Simulation summary

crystal & symmetry & case & functional & remark & WF [eV] & measured \\
\hline
CaRhCoP$_{2}$ & I$\bar{4}$m2, #119 & (100) surface, 7.8 Å film & DFT-PBEsol & - & 4.20 & - \\
PdNi$_{4}$Cu$_{4}$ & I4/mmm, #139 & (100) surface, 7.6 Å film & r2SCAN+rVV10 & - & 4.48 & - \\
Y$_{5}$RuIr$_{4}$ & P4/mmm, #123 & (110) surface, 4.8 Å film & HSE12s & - & 3.19 & - \\
CaMg$_{3}$ & P6$_{3}$/mmc, #194 & (10$\bar{1}$1) surface, 15.7 Å film & PBEsol+D3(BJ) & - & 3.49 & - \\
YPdAuIn & F-43m & (110) surface, 4.8 Å film & DFT-r2SCAN & - & 3.59 & - \\
Pd2Al & I4/mmm & (100) surface, 13.2 Å film & r2SCAN+rVV10 & - & 4.40 & - \\
AgCu & P4/nmm, #129 & (100) surface, 8.5 Å film & vdW-DF-C09 & - & 4.22 & - \\
HfZr$_{2}$ & P6/mmm, #191 & (11$\bar{2}$0) surface, 9.9 Å film & BLYP & - & 3.79 & - \\
Cr$_{8}$Ru$_{5}$ & - & slab cut parallel to the (10$\bar{1}$1) plane, about 8 Å thick, with Mo for the outermost Cr & DFT-PBEsol & - & 4.47 & - \\
Ti4VN4 & I4/m & (001) surface, 6.3 Å film & DFT (LDA) & doubtful & 3.35 & - \\
KBiTe$_{2}$ & R$\bar{3}$m, #166 & (10$\bar{1}$0) surface, 6.5 Å film & PBEsol+D3(BJ) & doubtful: the k-mesh, or the interpolation on it, may be too coarse & 3.47 & - \\
GaN & - & (110) film, about 8 Å thick & DFT-PBEsol & - & 4.75 & - \\
VCu$_{2}$ & I4/mmm, #139 & (101) surface, 9.8 Å film & HISS & - & 4.40 & - \\
CaZr$_{5}$N$_{6}$ & C2/m, #12 & (010) surface, 14.6 Å film & BEEF-vdW & - & 3.09 & - \\
Ti$_{3}$TaIn$_{2}$C$_{2}$ & P3m1, #156 & (11$\bar{2}$0) surface, 4.7 Å film & DFT-HSE06 & - & 3.86 & - \\
Hf$_{3}$IrAl$_{3}$Si$_{2}$ & P$\bar{6}$2m, #189 & (10$\bar{1}$0) surface, 5.7 Å film & MGGAC & - & 3.68 & - \\
NbPdGa & I4mm, #107 & (110) surface, 6.1 Å film & TM & - & 4.29 & - \\
SrAu$_{2}$Al$_{2}$ & P4/nmm, #129 & (100) surface, 6.7 Å film & DFT-PBEsol & - & 3.57 & - \\
Mg$_{2}$Sc$_{2}$Cu & I4/mmm, #139 & (110) surface, 6.9 Å film & DFT-r2SCAN & - & 3.45 & - \\
Ti$_{4}$Ta$_{4}$W$_{3}$ & C2/m, #12 & (100) surface, 14.4 Å film & DFT-PBEsol & - & 3.55 & - \\
TiZrHfS6 & - & Cl_{S} (next to 2 Hf and 1 Zr) in a sheet, 8.33% Cl & TM & doubtful & 5.25 & - \\
Co3GaAl2 & P4/mmm & (110) surface, 4.0 Å film & DFT-HSE06 & doubtful & 4.37 & - \\
CoTi$_{2}$Ge$_{2}$ & P4/mbm, #127 & (100) surface, 6.1 Å film & DFT-PBEsol & - & 4.16 & - \\
TiMoAl$_{2}$ & Imm2, #44 & (010) surface, 10.5 Å film & DFT-HSE06 & - & 4.30 & - \\
Pd$_{5}$Ni & P4/mmm, #123 & (110) surface, 7.7 Å film & DFT (LDA) & - & 5.32 & - \\
IrRhAl$_{4}$ & - & slab cut parallel to the (010) plane, about 7 Å thick (on the ordered crystal's own axes) & DFT-PBEsol & - & 4.57 & - \\
Ta$_{3}$Mo & P4/nmm, #129 & (100) surface, 9.7 Å film & DFT-PBEsol & - & 3.93 & - \\
Ti$_{4}$In$_{3}$ & - & slab cut parallel to the (0001) plane, about 12 Å thick ({0001} on the underlying hexagonal axes), with Zn for the outermost In & DFT-PBEsol & - & 4.11 & - \\
scandium monosulfide (ScS) & P6$_{3}$/mmc, #194 & (11$\bar{2}$0) surface, 5.4 Å film & DFT-r2SCAN & - & 2.81 & - \\
TiIrCuAl & F$\bar{4}$3m, #216 & (110) surface, 8.5 Å film & DFT-r2SCAN & - & 4.38 & - \\
CaNi$_{2}$Ga$_{2}$ & - & slab cut parallel to the (100) plane, about 8 Å thick, with Eu for the outermost Ca & DFT-HSE06 & doubtful: the cells may be in different spin or electronic states, so their differences needn't come from the stated change & 3.71 & - \\
rhodium (Rh) & Fm$\bar{3}$m, #225 & (001) surface, 17.0 Å film & optB88-vdW & - & 5.44 & Rh (Fm-3m): work function = 4.6 eV (photoelectric) \\